compound & symmetry & case & method & remark & result \\
\hline
Ba2LaNbO6 & R-3 & -0.8% biaxial strain in the (0001) plane & HISS+SOC & - & calculated E$_g$^dir 5.476 eV \\
Ti-W compound TiW$_3$ & Immm & - & r2SCAN meta-GGA & - & lowest ω$_{opt}$(Γ) (< 0 if imaginary) 146.3 cm-1 \\
Be4SO3 & Amm2 & +2% biaxial strain in the (001) plane, other dimensions held & r2SCAN meta-GGA & without LO-TO splitting & highest phonon wavenumber at q = 0 (without LO–TO splitting) 882 cm-1 \\
CNH$_6$F & R3m & +0.5% equibiaxial strain in (0001) & r²SCAN+D3(BJ) & - & lowest ω$_{opt}$(Γ) (< 0 if imaginary) 119.9 cm-1 \\
Nb-Cu compound Nb$_4$Cu & C2/m & - & DFT (PBEsol) & - & B$_0$ 172 GPa \\
Mn-Al compound MnAl$_5$ & P$\bar{6}$2m & - & vdW-DF3-opt1 & - & B$_0$ 117 GPa \\
ZrHfGe$_2$As$_2$ & P4mm & - & r2SCAN meta-GGA & - & density of electronic states g(E) within roughly 0.2 eV on either side of the Fermi level 0.321 states/eV per atom; isotropic shear modulus μ (Hill approximation) 73.15 GPa; Young's modulus E in the Hill approximation 182.1 GPa; elastic stiffness constant C$_{11}$ 231.8 GPa; elastic stiffness constant C$_{12}$ 65.11 GPa; elastic stiffness constant C$_{13}$ 60.30 GPa \\
Sc-Os-Ru-Au compound Sc$_3$OsRuAu & I4/mmm & - & vdW-DF2 & doubtful: it includes the strain energy of another functional's geometry & energy relative to the composition-weighted average of Sc$_3$Ru$_2$Au and Sc$_3$Os$_2$Au in their P4/mmm forms -2.908 meV atom⁻¹ \\
rhombohedral Al4C3 & R-3m & +3.6% shear strain between [0001] and [11-20] & r2SCAN meta-GGA & - & E(ε) − E(0) 5.381 meV atom⁻¹; τ$_{shear}$ 4.175 GPa \\
indium telluride (In$_3$Te) & R$\bar{3}$m & - & PET-OMAD-S (machine-learned potential) & - & formation energy per atom -0.10 eV per atom \\
Na$_3$K$_3$Sb$_2$AsH$_3$ & R3 & - & r²SCAN+D3(BJ)-ATM & - & ε$_∞$ (isotropic average) 4.926; zero-frequency electronic refractive index (directional average) 2.220 \\
Ru-Cu-Al compound Ru$_2$CuAl$_3$ & Cmmm & - & r2SCAN meta-GGA & - & density of electronic states g(E) within roughly 0.2 eV on either side of the Fermi level 0.299 states/eV per atom \\
La2Fe2Al2C & C2/m & - & HSE12s & - & lowest ω$_{opt}$(Γ) (< 0 if imaginary) 114.8 cm-1 \\
Cd$_2$SiTe$_4$ & I$\bar{4}$2m & - & PET-MAD-S 1.6+D3(BJ) (machine-learned potential) & - & B$_0$ 27 GPa \\
strontium zirconium nitride (SrZrN$_2$) & P4/nmm & - & optB88-vdW & - & calculated energy band gap 1.27 eV \\
MgBa$_2$SbO$_6$ & Fm$\bar{3}$m & - & SevenNet-0 (machine-learned potential) & - & cell volume per atom 14.2 Å³/atom \\